Computed values

Q: What does r²SCAN+D3(BJ) give for a Sb(Sn) center (site 1 of 2) in CdO2Sn (P2_1/m) (1 out of 8)?
A: The a is 6.092 Å, the cell parameter along the b axis is 5.655 Å, the c is 7.689 Å, the mean dopant–neighbour distance over the 4 closest atoms is 2.082 Å and the relative change in mean atomic volume is 1.255 %.

Task: estimate the HSE12s result for CuTa5 (C2/m).
Answer: density of states within about 0.2 eV of the Fermi energy 0.707 states/eV per atom

Task: estimate the r²SCAN+D3(BJ) result for a freestanding sheet of Hf3S5Se5Zr2 (Cm) (number of layers: 1).
Answer: ionisation energy 6.13 eV

Task: estimate the DFT-PBEsol result for NbSe3Ta2 (R32).
Answer: density of states within about 0.4 eV of the Fermi energy 0.697 states/eV per atom, Hill-averaged shear modulus G_H 80.57 GPa, Hill-averaged Young's modulus 209.5 GPa, highest Γ-point phonon frequency of the simulation cell 262.0 cm^-1, Poisson's ratio from the Hill-averaged bulk and shear moduli 0.300 and longitudinal wave speed c_L in a polycrystal 5.038 km s⁻¹

Task: estimate the HISS result for the (11-20) surface of PdPt2NiGe2 (P3m1) (6.0 Å film).
Answer: electron work function 4.87 eV

Q: What does DFT-PBEsol give for the (0001) facet of MgNi3 (P6_3/mmc) (4.1 Å thick)?
A: The γ_surf is 1.69 J/m².

Q: What does DFT-PBEsol give for YNiZn3 (P21/m)?
A: The ΔE_f is -0.32 eV/atom.

Task: estimate the DFT-r2SCAN result for AgAl5 (P3m1).
Answer: a 2.853 Å and c 27.54 Å

Task: estimate the DFT-r2SCAN result for the (1 1 0) facet of GeI3In (Cmcm) (8.3 Å thick).
Answer: ionisation energy 5.79 eV

Task: estimate the DFT-HSE06 result for a neutral S interstitial in BaS (R-3m) (under +0.8% of biaxial strain in the (111) plane, 32-atom cell).
Answer: calculated largest energy gap near the Fermi level 2.838 eV and calculated occupied-unoccupied gap 2.838 eV
In experiments on undoped BaS (Fm-3m), the band gap is 3.78 eV.

Q: What does PBEsol+DMFT give for a Cu(Fe) center (8-fold site) in Fe5Si3 (P6_3/mcm) (1 out of 20)?
A: The maximum PM-phase persistent d-shell moment is 1.066 μ_B and the largest equal-time local magnetic moment of any d shell is 1.986 μ_B.

Q: What does MACE-MPA-0 (machine-learned potential) give for the (110) surface of Mg4Pt5Cu (P4/mmm) (8.3 Å film)?
A: The γ_surf is 1.38 J/m².

Task: estimate the DFT-r2SCAN result for Sc3Pd2Ga4 (P-6).
Answer: mass per unit volume 6.669 g/cm^3, mean nearest-neighbor separation 2.665 Å and mean separation ⟨d⟩ between gallium and its 4 closest neighbors 2.647 Å

Task: estimate the HSE12s result for an In(Sn) center in a sheet of Pt2Se6Sn (1 out of 4).
Answer: ionisation energy 6.29 eV

Q: What does DFT-PBEsol give for a Bi(Sn) center (next to 6 Ag and 6 Sn) in Ag5Pd4Sn3 (P3m1) (1 out of 12) (remark: doubtful)?
A: The ΔE_sub is 0.41 eV.

Task: estimate the MS0 result for MoSi4Ta7 (C2) (intermediate pair configuration) (remark: doubtful: it includes the strain energy of another functional's geometry).
Answer: pair interaction energy (negative = attractive) -0.054 eV

Task: estimate the DFT-HSE06 result for a neutral H interstitial in Rb3As2 (C2/c) (30-atom cell, As-rich) (remark: doubtful: it includes the strain energy of another functional's geometry).
Answer: defect formation energy -0.44 eV

Task: estimate the DFT-r2SCAN result for the (001) surface of PbTe2 (Pa-3) (7.6 Å film).
Answer: γ_surf 0.13 J/m²

Q: What does r²SCAN+D3(BJ) give for Cu2Sb2Se5 (C2/m)?
A: The a is 17.45 Å, the cell parameter along the b axis is 3.938 Å, the c is 6.473 Å, the mass per unit volume is 5.776 g/cm^3, the mean nearest-neighbor separation is 2.418 Å and the angle between the a and c axes of the conventional cell is 98.45 degrees.

Task: estimate the DFT-PBEsol result for a Vac(Hf) (q = 0) center in CoHf2Ni3Si4 (P-4m2) (supercell of 40 atoms).
Answer: density of states within about 0.4 eV of the Fermi energy 0.628 states/eV per atom, net magnetic moment of the simulation cell (spin only) 0.001 μ_B and largest on-site spin moment 0.000 μ_B

Q: What does DFT-HSE06 give for Ga substituting for Al (site 1 of 6) in TaNb3Al12 (P2/m) (1 in 24)?
A: The ΔE_sub is 0.08 eV.

Task: estimate the DFT-PBEsol result for the (1 0 0) facet of Ni7Rh3 (C2/m) (12.7 Å thick).
Answer: magnetic moment 0.68 Bohr magnetons per atom

Q: What does optB88-vdW give for the (1 0 0) facet of Pd2Y3 (P4/mbm) (3.8 Å thick)?
A: The density of states within about 0.2 eV of the Fermi energy is 1.175 states/eV per atom.

Q: What does DFT (LDA) give for Pb substituting for Zn in ZnSnSb2 (I-42d) (1 in 10) (remark: doubtful)?
A: The net magnetic moment of the simulation cell (spin only) is 0.436 μ_B and the largest on-site spin moment is 0.074 μ_B.

Q: What does DFT-r2SCAN give for the (11-20) facet of C2SSeTi4 (P-6m2) (4.8 Å thick)?
A: The mean nearest-neighbor separation is 2.173 Å, the vertical distance between the film's topmost and bottommost nuclei is 4.312 Å and the minimum interatomic distance is 2.023 Å.

Task: estimate the DFT-PBEsol result for AgAlSe4Zn2 (I-42m).
Answer: V/N 23.2 A^3/atom

Q: What does OFR2 give for a neutral vanadium-on-Ti antisite in SnTiV2 (P4_2/mmc) (supercell of 32 atoms)?
A: The density of states within about 0.4 eV of the Fermi energy is 1.335 states/eV per atom.

Q: What does DFT-HSE06 give for a Ge(Pd) center in AlPd (P2_13) (1 out of 16) (remark: doubtful)?
A: The ΔE_sub is 2.69 eV.

Task: estimate the r²SCAN+rVV10 result for a neutral Ti vacancy in Ti2Cr2C3N (R-3m) (32-atom cell, from the pure elements) (remark: doubtful: the cells may be in different spin or electronic states, so their differences needn't come from the stated change).
Answer: defect formation energy 3.19 eV

Q: What does DFT-PBEsol give for MgP2Pd5Y (P4/mmm)?
A: The density of states within about 0.4 eV of the Fermi energy is 0.275 states/eV per atom.

Task: estimate the PBEsol+DMFT result for a Co(Ni) center in AsNiZn (F-43m) (1 out of 8).
Answer: maximum PM-phase persistent d-shell moment 0.246 μ_B and largest equal-time local magnetic moment of any d shell 1.372 μ_B

Q: What does r²SCAN+D3(BJ) give for Ga2SeS (R-3m)?
A: The a is 3.677 Å and the c is 47.29 Å.